With r²SCAN, we obtain for Ir7Mn in Fm-3m, cubic a mean energy of a set of vacancies of 1.74 eV.
With r²SCAN, we obtain for CeFe2Al10 in Cmcm a mean energy of a set of vacancies of 1.37 eV.
Calculations on Cu9BaSi4 in I4/mcm, tetragonal with r²SCAN yield a mean energy of a set of vacancies of 0.55 eV.
With r²SCAN, we obtain for Sr2Zn5Ga3 in P-4m2 a mean energy of a set of vacancies of 1.06 eV.
With r²SCAN, we obtain for Rh12Na2Si7 in P-6, hexagonal a mean energy of a set of vacancies of 1.37 eV.
Calculations on Rh2NiSr2 in Cmce, orthorhombic with r²SCAN yield a mean energy of a set of vacancies of 1.39 eV.
Calculations on V2Si in Pnma, orthorhombic with r²SCAN yield a mean energy of a set of vacancies of 2.24 eV.
With r²SCAN, we obtain for CuIrLa in Imma, orthorhombic a mean energy of a set of vacancies of 0.98 eV.
With r²SCAN, we obtain for AlFe5Mn2 in I4/mmm, tetragonal a mean energy of a set of vacancies of 1.69 eV.
Calculations on L10 GaTi in P4/mmm, tetragonal with r²SCAN+rVV10 yield a mean energy of a set of vacancies of 1.59 eV.
With r²SCAN, we obtain for Ga3Co5 in Cmmm, orthorhombic a mean energy of a set of vacancies of 0.59 eV.
With r²SCAN+rVV10, we obtain for Al3MnTa2 in R-3m, rhombohedral a mean energy of a set of vacancies of 2.24 eV.
With r²SCAN, we obtain for GaFe4Mn in P3m1, trigonal a mean energy of a set of vacancies of 0.88 eV.
Calculations on Zr3ScN in Pm-3m, cubic with r²SCAN yield a mean energy of a set of vacancies of 2.47 eV.
With r²SCAN, we obtain for NdMgGa in P-62m a mean energy of a set of vacancies of 1.87 eV.
Calculations on LiSrCa2 in P4mm with r²SCAN yield a mean energy of a set of vacancies of 0.88 eV.
With r²SCAN+rVV10, we obtain for CuZr2Sb3 in P-4m2, tetragonal a mean energy of a set of vacancies of 1.96 eV.
With r²SCAN, we obtain for BaLaSi2 in Cmcm a mean energy of a set of vacancies of 1.62 eV.
With r²SCAN, we obtain for AlIn3Sr2 in P3m1, trigonal a mean energy of a set of vacancies of 1.30 eV.
Calculations on 6H-AlCaSi with r²SCAN yield a mean energy of a set of vacancies of 1.19 eV.
Calculations on AlCo4Zr in F-43m, cubic with r²SCAN yield a mean energy of a set of vacancies of 1.48 eV.
Calculations on Co7Mn2Er3 in R-3m, rhombohedral with r²SCAN yield a mean energy of a set of vacancies of 1.77 eV.
Calculations on Zn9Ni2Y3 in Immm, orthorhombic with r²SCAN yield a mean energy of a set of vacancies of 1.07 eV.
Calculations on ZnBe2Ru in P4/mmm, tetragonal with r²SCAN yield a mean energy of a set of vacancies of 0.96 eV.